First-principles data

At the r2SCAN shifted to the HSE06 gap level, Ca2ZnMoO6 (No. 14) shows a photon energy at which the direct absorption coefficient reaches 1 μm⁻¹ of 3.82 eV, a calculated onset–gap separation (E_onset − E_gap) of 0.07 eV, a photon energy at which the direct absorption coefficient reaches 10 μm⁻¹ of 4.01 eV, a direct absorption coefficient at 589 nm of 0.00 per μm and a η_max of an ideal 0.5 μm thick solar cell (direct transitions only) of 0.2 %.

According to r2SCAN+rVV10 shifted to the HSE06 gap, orthorhombic BaCl2 (Pnma) has a photon energy at which the direct absorption coefficient reaches 1 μm⁻¹ of 6.94 eV, a calculated onset–gap separation (E_onset − E_gap) of 0.65 eV, a photon energy at which the direct absorption coefficient reaches 10 μm⁻¹ of 7.33 eV, a direct absorption coefficient at 589 nm of 0.00 per μm and a η_max of an ideal 0.5 μm thick solar cell (direct transitions only) of 0.0 %.

At the r2SCAN+rVV10 shifted to the HSE06 gap level, NaSrBiCl6 (No. 163) shows a photon energy at which the direct absorption coefficient reaches 1 μm⁻¹ of 5.14 eV, a calculated onset–gap separation (E_onset − E_gap) of 0.00 eV, a photon energy at which the direct absorption coefficient reaches 10 μm⁻¹ of 5.20 eV, a direct absorption coefficient at 589 nm of 0.00 per μm and a η_max of an ideal 0.5 μm thick solar cell (direct transitions only) of 0.0 %.

According to r2SCAN shifted to the HSE06 gap, FrTa(PO4)2 (No. 12) has a photon energy at which the direct absorption coefficient reaches 1 μm⁻¹ of 5.28 eV, a calculated onset–gap separation (E_onset − E_gap) of 0.21 eV, a photon energy at which the direct absorption coefficient reaches 10 μm⁻¹ of 5.47 eV, a direct absorption coefficient at 589 nm of 0.00 per μm and a η_max of an ideal 0.5 μm thick solar cell (direct transitions only) of 0.0 %.

According to r2SCAN+rVV10 shifted to the HSE06 gap, CsPbPS4 (No. 62) has a photon energy at which the direct absorption coefficient reaches 1 μm⁻¹ of 3.36 eV, a calculated onset–gap separation (E_onset − E_gap) of 0.16 eV, a photon energy at which the direct absorption coefficient reaches 10 μm⁻¹ of 3.86 eV, a direct absorption coefficient at 589 nm of 0.00 per μm and a η_max of an ideal 0.5 μm thick solar cell (direct transitions only) of 1.8 %.

At the r2SCAN shifted to the HSE06 gap level, K2SrTa2O7 (I4/mmm) shows a photon energy at which the direct absorption coefficient reaches 1 μm⁻¹ of 4.80 eV, a calculated onset–gap separation (E_onset − E_gap) of 1.19 eV, a photon energy at which the direct absorption coefficient reaches 10 μm⁻¹ of 5.30 eV, a direct absorption coefficient at 589 nm of 0.00 per μm and a η_max of an ideal 0.5 μm thick solar cell (direct transitions only) of 0.0 %.

According to r2SCAN+rVV10 shifted to the HSE06 gap, K5LiBr6 (C2/m) has a photon energy at which the direct absorption coefficient reaches 1 μm⁻¹ of 5.61 eV, a calculated onset–gap separation (E_onset − E_gap) of 0.02 eV, a photon energy at which the direct absorption coefficient reaches 10 μm⁻¹ of 6.34 eV, a direct absorption coefficient at 589 nm of 0.00 per μm and a η_max of an ideal 0.5 μm thick solar cell (direct transitions only) of 0.0 %.

At the r2SCAN+rVV10 shifted to the HSE06 gap level, Rb5Br2Cl3 (C2/m) shows a photon energy at which the direct absorption coefficient reaches 1 μm⁻¹ of 5.74 eV, a calculated onset–gap separation (E_onset − E_gap) of 0.08 eV, a photon energy at which the direct absorption coefficient reaches 10 μm⁻¹ of 6.50 eV, a direct absorption coefficient at 589 nm of 0.00 per μm and a η_max of an ideal 0.5 μm thick solar cell (direct transitions only) of 0.0 %.